First-principles data

| formula | case | method | remark | result |
|---|---|---|---|---|
| a-InGaZnO (In:Ga:Zn = 5:1:6) | H atom (neighbours In at 1.92 Å (which has 4 O), In at 2.16 Å (5 O); nearest O at 2.53 and 2.68 Å) at an O vacancy holding one H (charge 0; as H on metal; the missing O was bonded to 1 In, 1 Ga and 1 Zn; nearest metals Zn at 1.7 Å, Ga at 1.8 Å, In at 2.3 Å, Zn at 3.4 Å and Zn at 3.5 Å) | LAK on r2SCAN geometries | not checked against measurements; a learned potential made the glass; it may ionize in a larger cell; this form is never the stable one in HSE06 | isotropic ¹H hyperfine coupling 66.5 MHz; principal ¹H hyperfine value (smallest in size) 63.8 MHz; principal ¹H hyperfine value (middle in size) 64.8 MHz; principal ¹H hyperfine value (largest in size) 71.1 MHz |
| a-InGaZnO (In:Ga:Zn = 2:3:1) | H that isn't a hydroxyl's at an O vacancy holding one H (charge 0; with one electron trapped on metals) | LAK on r2SCAN geometries | not checked against measurements; a learned potential made the glass; such forms are almost never the stable ones; some sites may ionize in a larger cell; some sites aren't minima in HSE06; some sites have a separate and much higher structure than the next lower charge's | isotropic ¹H hyperfine coupling (mean over 22 sites) 70 MHz; isotropic ¹H hyperfine coupling (lowest of 22 sites) 4.0 MHz; isotropic ¹H hyperfine coupling (highest of 22 sites) 340 MHz; scatter (1σ) of the isotropic ¹H hyperfine coupling (over 22 sites) 89 MHz; isotropic ¹H hyperfine coupling (mean over the 5 sites where it's bonded to 1 Ga) 28 MHz; isotropic ¹H hyperfine coupling (mean over the 3 sites where it's bonded to 2 In) 152 MHz |
| a-InGaZnO (In:Ga:Zn = 3:1:1) | H atom (neighbours Zn at 1.73 Å (which has 3 O), In at 1.98 Å (5 O); nearest O at 2.72 and 2.83 Å) at an O vacancy holding one H (charge 0; as H on metal; the missing O was bonded to 2 In and 2 Zn; nearest metals Zn at 1.9 Å, In at 2.3 Å, In at 2.3 Å, Zn at 2.5 Å and Zn at 3.1 Å) | r2SCAN | not checked against measurements; a learned potential made the glass; it may ionize in a larger cell; this form is never the stable one in HSE06 | isotropic ¹H hyperfine coupling 83.5 MHz; principal ¹H hyperfine value (smallest in size) 79.8 MHz; principal ¹H hyperfine value (middle in size) 81.6 MHz; principal ¹H hyperfine value (largest in size) 89.3 MHz |
| low-density amorphous structure of InGaZnO4 at 5.24 grams per cubic centimetre | H atom (neighbours In at 1.78 Å (which has 4 O), Zn at 1.88 Å (4 O); nearest O at 2.44 and 2.65 Å) at an O vacancy holding one H (charge 0; as H on metal; the missing O was bonded to 2 In and 2 Zn; nearest metals In at 2.0 Å, Zn at 2.2 Å, Zn at 2.2 Å, In at 2.2 Å and Ga at 2.7 Å) | r2SCAN | not checked against measurements; a learned potential made the glass; it may ionize in a larger cell; this form is never the stable one in HSE06 | isotropic ¹H hyperfine coupling 23.6 MHz; principal ¹H hyperfine value (smallest in size) 20.6 MHz; principal ¹H hyperfine value (middle in size) 21.4 MHz; principal ¹H hyperfine value (largest in size) 28.7 MHz |
| amorphous indium gallium oxide with an atomic In:Ga ratio of 1:5 | H atom (neighbours Ga at 1.58 Å (which has 4 O); nearest O at 2.60 and 2.62 Å) at an O vacancy with one H 2.1 Å away (charge 0; as H on metal; the missing O was bonded to 3 Ga; the metals nearest to the vacant site are Ga at 1.7 Å, Ga at 2.2 Å, Ga at 2.4 Å, Ga at 3.2 Å and Ga at 3.4 Å) | r2SCAN | not checked against measurements; a learned potential made the glass; this form is never the stable one in HSE06 | isotropic ¹H hyperfine coupling 39.1 MHz; principal ¹H hyperfine value (smallest in size) 36.2 MHz; principal ¹H hyperfine value (middle in size) 37.1 MHz; principal ¹H hyperfine value (largest in size) 44.1 MHz |
| a-InGaZnO (In:Ga:Zn = 1:2:1) | H atom (neighbours Ga at 1.58 Å (which has 3 O), Ga at 1.99 Å (3 O); nearest O at 2.66 and 2.67 Å) at an O vacancy holding one H (charge 0; as H on metal; the missing O was bonded to 2 Ga and 1 Zn; nearest metals Ga at 1.7 Å, Ga at 1.9 Å, Zn at 2.6 Å, Ga at 3.0 Å and Ga at 3.2 Å) | LAK on r2SCAN geometries | not checked against measurements; a learned potential made the glass; it may ionize in a larger cell; this form is never the stable one in HSE06 | isotropic ¹H hyperfine coupling 14.4 MHz; principal ¹H hyperfine value (smallest in size) 4.2 MHz; principal ¹H hyperfine value (middle in size) 4.4 MHz; principal ¹H hyperfine value (largest in size) 34.6 MHz |
| amorphous gallium zinc oxide with an atomic Ga:Zn ratio of 5:1 | H atom (neighbours Zn at 1.74 Å (which has 4 O), Ga at 2.03 Å (3 O); nearest O at 2.48 and 2.61 Å; H at 1.82 Å) with the most spin in its sphere at an O vacancy holding two H (charge +1; as two H on metals; the missing O was bonded to 2 Ga and 1 Zn; nearest metals Ga at 1.8 Å, Ga at 2.2 Å, Zn at 2.3 Å, Ga at 2.9 Å and Ga at 3.2 Å) | HSE06 on r2SCAN geometries | a learned potential made the glass; the structure isn't a minimum in HSE06; this form is never the stable one in HSE06 | isotropic ¹H hyperfine coupling 997 MHz; principal ¹H hyperfine value (smallest in size) 994 MHz; principal ¹H hyperfine value (middle in size) 998 MHz; principal ¹H hyperfine value (largest in size) 1000 MHz |
| amorphous In-Ga oxide (In:Ga = 1:1) | H atom (neighbours Ga at 1.63 Å (which has 3 O), In at 1.99 Å (4 O); nearest O at 2.45 and 2.65 Å) at an O vacancy holding one H (charge 0; as H on metal; the missing O was bonded to 1 In and 2 Ga; nearest metals In at 2.1 Å, Ga at 2.1 Å, Ga at 2.2 Å, Ga at 3.1 Å and In at 3.4 Å) | LAK on r2SCAN geometries | not checked against measurements; a learned potential made the glass; this form is never the stable one in HSE06 | isotropic ¹H hyperfine coupling 26.6 MHz; principal ¹H hyperfine value (smallest in size) 24.3 MHz; principal ¹H hyperfine value (middle in size) 24.9 MHz; principal ¹H hyperfine value (largest in size) 30.7 MHz |
| a-InGaZnO (In:Ga:Zn = 1:4:1) | H atom (neighbours Ga at 1.60 Å (which has 3 O), In at 2.06 Å (5 O); nearest O at 2.66 and 2.69 Å) at an O vacancy holding one H (charge 0; as H on metal; the missing O was bonded to 1 In and 2 Ga; nearest metals Ga at 1.7 Å, In at 2.2 Å, Ga at 2.9 Å, Ga at 3.2 Å and Ga at 3.6 Å) | LAK on r2SCAN geometries | not checked against measurements; a learned potential made the glass; it may ionize in a larger cell; this form is never the stable one in HSE06 | isotropic ¹H hyperfine coupling 4.2 MHz; principal ¹H hyperfine value (smallest in size) 3.1 MHz; principal ¹H hyperfine value (middle in size) 3.4 MHz; principal ¹H hyperfine value (largest in size) 6.1 MHz |
| a-InGaZnO (In:Ga:Zn = 10:1:1) | H atom (neighbours In at 1.98 Å (which has 5 O), In at 2.00 Å (3 O); nearest O at 2.58 and 2.60 Å) at an O vacancy holding one H (charge 0; as H on metal; the missing O was bonded to 4 In; nearest metals In at 1.9 Å, In at 2.0 Å, In at 2.5 Å, In at 2.9 Å and In at 4.1 Å) | LAK on r2SCAN geometries | not checked against measurements; a learned potential made the glass; it may ionize in a larger cell; this form is never the stable one in HSE06 | isotropic ¹H hyperfine coupling 277 MHz; principal ¹H hyperfine value (smallest in size) 272 MHz; principal ¹H hyperfine value (middle in size) 273 MHz; principal ¹H hyperfine value (largest in size) 288 MHz |
| a-InGaZnO (In:Ga:Zn = 3:1:2) | H atom (neighbours In at 1.79 Å (which has 4 O), Zn at 2.12 Å (4 O); nearest O at 2.37 and 2.58 Å) at an O vacancy with one H 2.7 Å away (charge 0; as H on metal; the missing O was bonded to 1 In, 1 Ga and 2 Zn; the metals nearest to the vacant site are Ga at 1.7 Å, In at 2.0 Å, Zn at 2.8 Å, Zn at 3.0 Å and Zn at 3.0 Å) | HSE06 on r2SCAN geometries | not checked against measurements; a learned potential made the glass; it may ionize in a larger cell; this form is never the stable one in HSE06 | isotropic ¹H hyperfine coupling 96 MHz; principal ¹H hyperfine value (smallest in size) 95.0 MHz; principal ¹H hyperfine value (middle in size) 95.0 MHz; principal ¹H hyperfine value (largest in size) 98.0 MHz |
| a-InGaZnO (In:Ga:Zn = 4:2:3) | H atom (neighbours In at 1.89 Å (which has 4 O), In at 1.91 Å (4 O); nearest O at 2.78 and 2.85 Å) at an O vacancy holding one H (charge 0; as H on metal; the missing O was bonded to 3 In; nearest metals In at 2.1 Å, In at 2.2 Å, In at 2.3 Å, Ga at 3.0 Å and Zn at 3.4 Å) | r2SCAN | not checked against measurements; a learned potential made the glass; it may ionize in a larger cell; this form is never the stable one in HSE06 | isotropic ¹H hyperfine coupling 26.9 MHz; principal ¹H hyperfine value (smallest in size) 24.3 MHz; principal ¹H hyperfine value (middle in size) 25.0 MHz; principal ¹H hyperfine value (largest in size) 31.5 MHz |